compound; symmetry; method; result
orthorhombic KSr2F6; Immm, no. 71; r²SCAN; magnetisation 0.075 T
trigonal RaGaSnH; P3m1, no. 156; r²SCAN+rVV10; "hole mass (in the ab plane) 0.16 m_e; hole mass (along c) 1.2 m_e"
rhombohedral ScCu9In2; R-3m, no. 166; r²SCAN; "nearest neighbours (Cu–Cu) 2.45 Å; nearest neighbours (Cu–In) 2.81 Å; nearest neighbours (Sc–Cu) 2.85 Å"
PaS2Cl; Cmcm; r²SCAN+rVV10 shifted to the HSE06 gap; "refractive index at 589 nm (along a) 3.43; refractive index at 589 nm (along b) 2.83; refractive index at 589 nm (along c) 3.69"
CaMg30CoO32; P4/mmm; r²SCAN+U; bulk modulus 165 GPa
hexagonal MnAu3; P6_3/mmc, no. 194; r²SCAN; "electrons per atom (filled shells, Mn 3d) 5.4; band centre from the Fermi level (filled shells, Mn 3d) -3.66 eV; electrons per atom (filled shells, Au 5d) 9.7; band centre from the Fermi level (filled shells, Au 5d) -4.70 eV"
tetragonal La5MgCu4; P4/mmm, no. 123; r²SCAN; "elastic constant (C11) 73.5 GPa; elastic constant (C12) 37.4 GPa; elastic constant (C13) 39.6 GPa; elastic constant (C33) 60.2 GPa; elastic constant (C44) 22.8 GPa; elastic constant (C66) 21.5 GPa"
tetragonal CaMg4Pd15; P4/mmm, no. 123; r²SCAN; resistivity times mean free path along worst axis 13.3 ×10⁻¹⁶ Ω m²